First-principles data

Crystal; Symmetry; System; Functional; Remark; Result
rhombohedral In2Ga3AsBi4; R3m; with the lattice vectors of In2Al3AsBi4; DFT (LDA); -; average DOS within approximately ±0.2 eV of the Fermi level 0.152 states/eV per atom
orthorhombic ScPtCu; Cmcm; -; hybrid DFT (HSE06); -; average DOS within approximately ±0.2 eV of the Fermi level 0.466 states/eV per atom
AgGeSb; P63mc; -; r²SCAN+SOC; doubtful; average DOS within approximately ±0.2 eV of the Fermi level 0.408 states/eV per atom
tetragonal Dy2AsO2; I4/mmm; with the lattice vectors of Sc2AsO2; hybrid DFT (HSE06); -; "average DOS within approximately ±0.2 eV of the Fermi level 0.144 states/eV per atom; near-E_F spin polarization -11.58 %; largest single-site spin moment (m_max) 4.905 μB"
tetragonal BaNiSn3; I4mm; +1% isotropic strain within the (001) plane; vdW-DF-cx; -; "average DOS within approximately ±0.2 eV of the Fermi level 0.385 states/eV per atom; E_strained − E_unstrained 1.985 meV atom⁻¹; average in-plane stress (tensile positive) 1.127 GPa"
orthorhombic FeAu5; Cmmm; with the lattice vectors of PdAu5; hybrid DFT (HSE06); -; "average DOS within approximately ±0.2 eV of the Fermi level 0.242 states/eV per atom; near-E_F spin polarization -5.55 %; largest single-site spin moment (m_max) 3.682 μB"
tetragonal Ta2SiP3; P-4m2; with the lattice vectors of Hf2SiP3; rev-vdW-DF2; -; average DOS within approximately ±0.2 eV of the Fermi level 0.270 states/eV per atom
HfZrTi2Si2; Cm; -; DFT (r2SCAN); -; "average DOS within approximately ±0.2 eV of the Fermi level 0.437 states/eV per atom; direction-averaged ω_p 3.098 eV; ρ × λ (directional average) 20.68 10⁻¹⁶ Ω m²"
trigonal SiSn; P3m1; -1.2% isotropic strain within the (10-10) plane; HISS; -; average DOS within approximately ±0.2 eV of the Fermi level 0.085 states/eV per atom
NiAgCu2; P4mm; -; DFT-PBEsol; -; "average DOS within approximately ±0.2 eV of the Fermi level 0.537 states/eV per atom; average Fermi velocity 5.017 10⁵ m/s; Hill-averaged shear modulus G_H 46.17 GPa; polycrystalline Young's modulus (Hill) 126.6 GPa; C11 224.7 GPa; C12 110.6 GPa"
hexagonal YWB4; P6/mmm; -; SCAN; -; average DOS within approximately ±0.2 eV of the Fermi level 0.251 states/eV per atom
rhombohedral LaBr2; R3m; +1.2% isotropic strain within the (0001) plane; vdW-DF3-opt1; doubtful: the average over energy may be far from the value at the Fermi level itself, and can even change the other way; average DOS within approximately ±0.2 eV of the Fermi level 1.488 states/eV per atom
YIr2Ga2; I4/mmm; -; DFT (LDA); -; average DOS within approximately ±0.2 eV of the Fermi level 0.472 states/eV per atom
rhombohedral Mn; R-3m; pressure: 5 GPa; rev-vdW-DF2; -; "average DOS within approximately ±0.2 eV of the Fermi level 1.412 states/eV per atom; average Fermi velocity 2.958 10⁵ m/s"
monoclinic FeCo3Pd2; P2/m; with the lattice vectors of FeCo3Ni2; mTASK; -; "average DOS within approximately ±0.2 eV of the Fermi level 0.599 states/eV per atom; near-E_F spin polarization -63.97 %; largest single-site spin moment (m_max) 2.862 μB"
rhombohedral Al4BNSb4; R3m; -; PBEsol+D3(BJ); -; average DOS within approximately ±0.2 eV of the Fermi level 0.154 states/eV per atom
tetragonal Ni4GeSi; P4/mmm; -; DFT-PBEsol; doubtful; average DOS within approximately ±0.2 eV of the Fermi level 0.399 states/eV per atom
monoclinic Ta2SiGe; P2/m; -; DFT (r2SCAN); -; "average DOS within approximately ±0.2 eV of the Fermi level 0.388 states/eV per atom; average Fermi velocity 8.023 10⁵ m/s; direction-averaged ω_p 7.021 eV; ρ × λ (directional average) 9.106 10⁻¹⁶ Ω m²"
rock-salt GaTe; Fm-3m; -; DFT-PBEsol; -; "average DOS within approximately ±0.2 eV of the Fermi level 0.398 states/eV per atom; average Fermi velocity 11.49 10⁵ m/s"
rhombohedral In5As2Sb3; R-3m; -; HSE12; -; average DOS within approximately ±0.2 eV of the Fermi level 0.449 states/eV per atom
trigonal Ta2Zr4C3; P3m1; -; r²SCAN-L; -; average DOS within approximately ±0.2 eV of the Fermi level 0.939 states/eV per atom
WRuIr2; I-4m2; -; TASK; -; "average DOS within approximately ±0.2 eV of the Fermi level 0.655 states/eV per atom; average Fermi velocity 5.127 10⁵ m/s"
Ge2Sn4SiC; Amm2; -0.8% uniaxial strain along [100]; DFT (r2SCAN); -; "average DOS within approximately ±0.2 eV of the Fermi level 0.147 states/eV per atom; E_strained − E_unstrained 0.492 meV atom⁻¹; applied uniaxial stress (σ > 0 for tension) -0.665 GPa"
Pt3CuAl2; P3m1; +1.2% biaxial strain in the (0001) plane; r²SCAN+D3(BJ)-ATM; -; "average DOS within approximately ±0.2 eV of the Fermi level 0.453 states/eV per atom; E_strained − E_unstrained 3.560 meV atom⁻¹; average in-plane stress (tensile positive) 3.194 GPa"
tetragonal Rh2Cu3; I4/mmm; pressure: 16 GPa; DFT (r2SCAN); -; "average DOS within approximately ±0.2 eV of the Fermi level 0.841 states/eV per atom; near-E_F spin polarization -39.12 %; largest single-site spin moment (m_max) 0.674 μB"
cubic V7Pt; Im-3m; -; N12-SX; -; average DOS within approximately ±0.2 eV of the Fermi level 0.644 states/eV per atom
anti-CdI2-type Ti2O; P-3m1; -; optB88-vdW; -; "average DOS within approximately ±0.2 eV of the Fermi level 0.351 states/eV per atom; average Fermi velocity 3.839 10⁵ m/s; direction-averaged ω_p 3.607 eV; ab-plane unscreened plasma frequency 2.988 eV; ħω_p,c 4.603 eV; ρ × λ (directional average) 16.63 10⁻¹⁶ Ω m²"
tetragonal Nb4Mn; I4/m; +2% isotropic strain within the (001) plane; AM05; -; average DOS within approximately ±0.2 eV of the Fermi level 0.926 states/eV per atom
tetragonal BaMgZn; P4/nmm; -; DFT (r2SCAN); doubtful: the average over energy may be far from the value at the Fermi level itself, and can even change the other way; average DOS within approximately ±0.2 eV of the Fermi level 0.748 states/eV per atom
infinite-layer CaCuO2; -; -; optB88-vdW+U; -; "average DOS within approximately ±0.2 eV of the Fermi level 0.173 states/eV per atom; average Fermi velocity 6.851 10⁵ m/s"
TiTa2Ru; F-43m; at 9 GPa; DFT (r2SCAN); -; "average DOS within approximately ±0.2 eV of the Fermi level 0.954 states/eV per atom; average Fermi velocity 4.790 10⁵ m/s"
tetragonal AgMgSn; I4mm; with the lattice vectors of AgInSn; DFT (LDA); -; average DOS within approximately ±0.2 eV of the Fermi level 0.379 states/eV per atom